1. In3Ga2AlSb6 (space group Cm): MACE-MPA-0+D3(BJ) (machine-learned potential) shear modulus (Hill average) 20.49 GPa, Young's modulus (Hill average) 53.95 GPa
2. LiScBi2O7 (space group C2): SevenNet-0 (machine-learned potential) shear modulus (Hill average) 28.60 GPa, Young's modulus (Hill average) 76.01 GPa, Poisson's ratio (Hill average) 0.329, longitudinal speed of sound in a polycrystal 4.237 km/s, transverse speed of sound in a polycrystal 2.141 km/s, elastic Debye temperature 296.0 K